Calculated properties

Task: estimate the HSE06 result for Ta<sub>2</sub>BP in P6<sub>3</sub>/mmc, No. 194.
Answer: stiffness matrix element C33 466.4 GPa, stiffness matrix element C44 237.3 GPa, Poisson's ratio (Voigt–Reuss–Hill average) 0.213, v<sub>L</sub> (polycrystal) 6.219 km s⁻¹, transverse wave speed c<sub>T</sub> in a polycrystalline solid 3.756 km s⁻¹ and Debye temperature from elastic constants 514.6 K

Q: What does AM05 give for copper cadmium titanium sulfide (Cu<sub>2</sub>CdTiS<sub>4</sub>) in I-42m, No. 121?
A: The formation energy per atom is -0.7 eV/atom.

Task: estimate the r²SCAN result for intermetallic Ti<sub>2</sub>Rh in I4/mmm, No. 139 (-0.5% biaxial strain parallel to (100)).
Answer: density of electronic states g(E) within roughly 0.2 eV on either side of the Fermi level 0.432 states/eV per atom, average Fermi velocity 4.320 10⁵ m/s, strain energy 0.773 meV per atom and direction-averaged in-plane stress σ<sub>ip</sub> (positive for tension) -1.611 GPa

Task: estimate the PBEsol result for Fe5NiGa2 in I4/mmm (-1% biaxial strain in the (100) plane).
Answer: lowest optical-branch frequency at the BZ center (negative for an imaginary mode) 107.5 cm-1